Compound; Space group; System; Functional; Remark; Average DOS within approximately ±0.2 eV of the Fermi level [states/eV per atom]
NaOsO3(100) surface; Pnma; t_film = 10.7 Å; DFT-PBEsol; doubtful; 0.335
Ru4Rh5; I4/mmm; -; r2SCAN+rVV10; -; 0.907
Pt4CuGa; C2/m; (100) surface, 5.5 Å film; vdW-DF2; -; 0.843
Ag3ZnIn8; -; slab cut parallel to the (111) plane, thickness ≈ 11 Å, Sn substituted for the outermost In; DFT-r2SCAN; -; 0.462